DFT results

rhombohedral Zn₂Li₁₅Si₃ (R-3m) was studied in DFT-PBE, where its net moment equals 0.00 μB per atom.

Within r2SCANh, trigonal Zn₂MgN₂ (P-3m1) is found to have a net moment of 0.00 μB per atom.

orthorhombic GaNa₃GeO₅ (Pna2₁) was studied in r2SCANh, where its net moment equals 0.00 μB per atom.

Within DFT-r2SCAN, hexagonal Mo₃W₃Tl₂Te₆ (P-6) is found to have a net moment of 0.00 μB per atom.

hexagonal HgKSb (P6₃/mmc) was studied in DFT-r2SCAN, where its net moment equals 0.00 μB per atom.

monoclinic CdPb₂TeO₆ (P2₁/c) was studied in DFT-PBE, where its net moment equals 0.00 μB per atom.

LuPaPt2 (Amm2) was studied in DFT-r2SCAN, where its net moment equals 0.00 μB per atom.

Within r2SCAN+U, triclinic Fe₈Ge₃O₁₆ (P1) is found to have a net moment of 0.96 μB per atom.